Calculated properties

* In₃Ag₄Sc₂ (P3̄m1): r2SCAN meta-GGA principal component of the electric field gradient at the scandium site -0.28 ×10²¹ V/m², asymmetry parameter of the electric field gradient at Sc 0.00, magnitude of the Sc quadrupole coupling constant 1.50 MHz, position of the highest-frequency peak in the scandium NQR spectrum 0.321 MHz
* RhRuLaB₂ (F222): r2SCAN meta-GGA principal component of the electric field gradient at the ruthenium site 11.9 ×10²¹ V/m², asymmetry parameter of the electric field gradient at Ru 0.08, magnitude of the Ru quadrupole coupling constant 132 MHz, position of the highest-frequency peak in the ruthenium NQR spectrum 39.6 MHz, principal component of the electric field gradient at the rhodium site 11.5 ×10²¹ V/m², asymmetry parameter of the electric field gradient at Rh 0.24
* AlNi₆Ta (P4/mmm): r2SCAN meta-GGA principal component of the electric field gradient at the tantalum site 3.51 ×10²¹ V/m², asymmetry parameter of the electric field gradient at Ta 0.00, magnitude of the Ta quadrupole coupling constant 269 MHz, position of the highest-frequency peak in the tantalum NQR spectrum 57.7 MHz, principal component of the electric field gradient at the aluminum site -0.02 ×10²¹ V/m²
* TlMg4Mn6O15 (R32): r2SCAN+U principal component of the electric field gradient at the thallium site 0.43 ×10²¹ V/m², asymmetry parameter of the electric field gradient at Tl 0.00
* Al₂MgTe₄ (P4̄2m): r2SCAN+rVV10 principal component of the electric field gradient at the magnesium site -0.35 ×10²¹ V/m², asymmetry parameter of the electric field gradient at Mg 0.00, magnitude of the Mg quadrupole coupling constant 1.70 MHz, position of the highest-frequency peak in the magnesium NQR spectrum 0.511 MHz, principal component of the electric field gradient at the aluminum site -0.25 ×10²¹ V/m², asymmetry parameter of the electric field gradient at Al 0.37
* TbCuGe (P63mc): r2SCAN meta-GGA principal component of the electric field gradient at the copper site 6.79 ×10²¹ V/m², asymmetry parameter of the electric field gradient at Cu 0.00, magnitude of the Cu quadrupole coupling constant 36.1 MHz, position of the highest-frequency peak in the copper NQR spectrum 18.1 MHz, principal component of the electric field gradient at the germanium site 1.09 ×10²¹ V/m², asymmetry parameter of the electric field gradient at Ge 0.00
* Sn₂YBa₃O₉ (P3̄m1): r2SCAN meta-GGA principal component of the electric field gradient at the yttrium site -1.86 ×10²¹ V/m², asymmetry parameter of the electric field gradient at Y 0.00, principal component of the electric field gradient at the tin site 1.43 ×10²¹ V/m², asymmetry parameter of the electric field gradient at Sn 0.00
* Al₉Ni₃Ca₂ (Cmcm): r2SCAN meta-GGA principal component of the electric field gradient at the calcium site 0.19 ×10²¹ V/m², asymmetry parameter of the electric field gradient at Ca 0.61, magnitude of the Ca quadrupole coupling constant 0.186 MHz, position of the highest-frequency peak in the calcium NQR spectrum 0.038 MHz